Computed values

Task: estimate the HSE06 result for CaCr<sub>2</sub>Se<sub>4</sub> (P2/m, #10).
Answer: calculated energy band gap 1.01 eV

Task: estimate the r2SCAN+rVV10 result for a (01-12) slab of magnesium cyanamide (MgCN<sub>2</sub>) (R-3m, #166).
Answer: specific surface energy 0.69 J m-2

Task: estimate the r2SCAN result for Zr<sub>4</sub>AlC<sub>3</sub> (P6<sub>3</sub>/mmc, #194).
Answer: formation energy from the elements -0.89 eV/atom

Task: estimate the r2SCAN result for a (100) slab of Mn<sub>2</sub>Fe<sub>21</sub>B<sub>6</sub> (Fm-3m, #225).
Answer: specific surface energy 2.61 J m-2

Q: What does r2SCAN give for Sc2HfN2 (R-3m)?
A: The compression modulus is 143 GPa.

Task: estimate the r2SCAN result for the (010) surface of Y2Se3 (Fddd).
Answer: ionization energy 5.45 eV

Q: What does r2SCAN+rVV10 give for a (100) slab of chalcopyrite zinc silicon phosphide?
A: The specific surface energy is 1.28 J m-2.

Q: What does an optimally tuned hybrid (PBE-based, with a spin-orbit correction) give for AgAlGeTe<sub>4</sub> (I-4, #82)?
A: The calculated E<sub>g</sub>^dir − E<sub>g</sub> (optimally tuned hybrid) is 0.48 eV.